formula; space group; case; experiment; method; remark; electron affinity χ [eV]
Ba2Cu2Cd2S5; C2/m; (100) surface, 6.6 Å film; -; BEEF-vdW; -; 2.86
ordered AlP0.6Sb0.4; Imm2; (100) face, 8.1-Å-thick slab; -; HISS; -; 4.04
SrCu2Se2; P-3m1; (11-20) face, 4.1-Å-thick slab; -; N12; -; 2.37
Ag2S; P212121; (001) face, 10.6-Å-thick slab; Ag2S (P21/c): electron affinity 3.66 eV; HSE06; -; 5.10
ordered PbSe0.5Te0.5; Pmn21; (010) face, 12.6-Å-thick slab; -; r²SCAN; doubtful: the cell's symmetry or starting geometry may have kept it from a lower structure; 3.72
MgPbBr4; P2/m; ultrathin sheet, 1-layer-thick film; -; TASK; -; 2.52
PbCdOCl2; P21/c; (010) face, 18.1-Å-thick slab; -; r²SCAN; -; 3.41
LaAgSeTe; R-3m; (11-20) surface, 4.7 Å film; -; HSE06; -; 3.04
Mg2ZnS2Se; Cmc21; (100) face, 6.0-Å-thick slab; -; TM; -; 2.81
Y2VAsO8; I-4m2; (100) surface, 3.5 Å film; -; rSCAN; -; 3.46
Cd2SnS2Se; P3m1; (11-20) face, 7.9-Å-thick slab; -; PBEsol; -; 4.01
GaAlSb2; Pmn21; (100) surface, 8.7 Å film; -; PBEsol; -; 3.92